crystal	symmetry	functional	remark	formation energy [eV/atom]
Pb$_{2}$LaBiO$_{6}$	C2/m, No. 12	WC	doubtful: it includes the strain energy of another functional's geometry	-1.6